Simulation summary

formula, symmetry, system, functional, remark, result
orthorhombic Ca2Mg2HfScGe4, Amm2, -, PET-OMat-S (machine-learned potential), -, bulk modulus B 67 GPa
NbSi4C5, Cm, "P substituting for C (next to 4 Si), 1 in 25", PBE, doubtful: it includes the strain energy of another functional's geometry, energy of substitution 0.85 eV
orthorhombic barium hydride(100) surface, Pnma, t_film = 16.6 Å, r²SCAN, -, surface energy 0.43 J/m^2
orthorhombic PtNiSi2, Pmc2_1, -, rVV10, -, electronic density of states near the Fermi level (within about 0.2 eV) 0.248 states/eV per atom
trigonal LaY(11-20) surface, P3m1, t_film = 7.4 Å, vdW-DF2, doubtful: it includes the strain energy of another functional's geometry, surface energy 0.94 J/m^2
chalcopyrite copper aluminum diselenide, -, "Se-site Te (TeSe), substituted fraction x = 1/16", LDA, doubtful: it includes the strain energy of another functional's geometry, energy of substitution 0.80 eV
zinc-blende aluminum phosphide, F-43m, "Al-site Pb (PbAl), substituted fraction x = 1/16", PBEsol, -, energy of substitution 2.54 eV
T2-V5B2Si, -, "B-site Cl (Cl_B), 12.5% Cl-doped", PBEsol, -, electronic density of states near the Fermi level (within about 0.4 eV) 0.427 states/eV per atom
vacancy-ordered double perovskite cesium hexachlorotungstate(IV), Fm-3m, "(110) surface, t_film = 7.2 Å", PBEsol, -, surface energy 0.11 J/m^2
monoclinic In4TeSe2S, Pm, "freestanding sheet, 2L", LAK, doubtful, IP 6.01 eV
orthorhombic V2TaNbO8, C222, -, r²SCAN, -, net magnetic moment μ 0.33 μB/atom
tetragonal LaSc2S4I, P4/mmm, "neutral missing S atom (VS), 32-atom supercell", PBEsol, -, calculated widest gap in the density of states around EF 1.168 eV; calculated HOMO-LUMO gap 0.000 eV
α-aluminum oxide, R-3c, "Al-site W (WAl), substituted fraction x = 1/16", PBE, -, total magnetization of the cell 3.001 Bohr magnetons
orthorhombic ScVSi4, F222, -, PBEsol, -, bulk modulus B 140 GPa
rhombohedral KTaS3, R3m, -, PBEsol, -, cell parameter a 6.818 Å; lattice parameter c 8.436 Å; mass per unit volume 4.639 g/cm^3; average nearest-neighbour interatomic distance 2.508 Å; avg. distance from Ta to its 3 NNs 2.292 Å
orthorhombic strontium chloride(100) surface, Pnnm, t_film = 16.5 Å, HSE06@PBE, -, electron affinity (EA) 2.15 eV
hexagonal gallium telluride, P6_3/mmc, "freestanding sheet, 3L", PBE+D3(BJ), -, average nearest-neighbour interatomic distance 2.561 Å; thickness between the outermost atoms 21.75 Å; average spacing between adjacent layers 8.368 Å
orthorhombic In2PAs, C222, "As-site Si (SiAs), biaxial ε∥ = +1% in (110) ({100} in cubic indices), 1/8 substitution", PBE, -, "cell parameter a 5.984 Å; lattice parameter b 6.137 Å; lattice parameter c 6.131 Å; ⟨dNN⟩ (dopant site, 4-fold coordination) 2.597 Å; change in cell volume per atom -0.266 %"
RuNi, -, "(110) film, about 9 Å thick ({100} on the underlying cubic axes), with Al for the outermost Ru", PBE, -, calculated band gap 0.00 eV
rhombohedral Ge5Si3, R3m, "neutral missing Si atom (VSi) (site 3 of 3), Si-rich case, periodic cell with 32 atoms", PET-OMAD-S (machine-learned potential), -, formation enthalpy 2.23 eV
CsCl-type VMn, -, "neutral missing Mn atom (Va_Mn), Mn-rich case, periodic cell with 32 atoms", LDA, -, formation enthalpy 2.61 eV
triclinic AlIn3Se4, P1, -, LDA, -, calculated smallest valence-to-conduction band gap at the same k-point 1.333 eV
trigonal Ta2NbSi9C12, P31m, -, LDA, doubtful: it includes the strain energy of another functional's geometry, energy relative to the composition-weighted average of TaSi3C4 and NbSi3C4 in their P3m1 forms 0.033 meV atom⁻¹
trigonal SnGe3, P3m1, "neutral missing Sn atom (VSn), 36-atom supercell", PBEsol, -, electronic density of states near the Fermi level (within about 0.4 eV) 0.213 states/eV per atom